Q: What does harmonic transition-state theory on RPBE//rev-vdW-DF2 give for the reaction CCHCHCO* → CCHCHC* + O* on Rh(111) precovered with 6.0 O per nm² (1.01 nm² cell) (remark: the layer rearranges into a higher form than its reference, and a lower one may exist)?
A: The log10 k_fwd (s⁻¹) at 200 °C is -14.5, the log10 k_fwd (s⁻¹) at 300 °C is -9.7, the log10 k_fwd (s⁻¹) at 400 °C is -6.4 and the log10 of the backward rate constant in site⁻¹ s⁻¹ at 300 °C and unit coverages is -0.5.

Q: What does r²SCAN+rVV10//rev-vdW-DF2 give for SiH3SiHSiH3 adsorbed on Co/Si-terminated CoSi2(110) (remark: the same calculation in rev-vdW-DF2 missed its lab check; an adsorbate has partly split; some starts fell apart, so it may be short-lived)?
A: The ΔEf [SiH4(g)/H2(g) reference] is -2.76 eV.

Q: What does transition-state theory on rev-vdW-DF2//r²SCAN+rVV10 give for the reaction HBpin → B(pin)* + H* (HBpin = pinacolborane) on bare Mo(110) (1.12 nm² cell, gas at 10 Pa) (remark: this method missed its lab check on sticking probabilities; assumes that the H is carried off)?
A: The log10 of net reaction events per site per second at 150 °C, disregarding competing reactions is 4.4, the log10 of net reaction events per site per second at 250 °C, disregarding competing reactions is 4.3, the log10 of net reaction events per site per second at 350 °C, disregarding competing reactions is 4.3 and the log10 of net reaction events per site per second at 450 °C, disregarding competing reactions is 4.2.

Q: What does r²SCAN + a Boltzmann size-effect model give for osmium monosilicide in No. 221 ((001) top surface, current in that plane and perpendicular to [100], single crystal with fully diffuse surfaces) (remark: not checked against measurements; its bulk resistivity comes from a calculation that missed its lab check)?
A: The ρ_film (5 nm, 295 K) is 13.2 uOhm cm, the ρ_film (10 nm, 295 K) is 9.21 uOhm cm and the ρ_film (20 nm, 295 K) is 6.96 uOhm cm.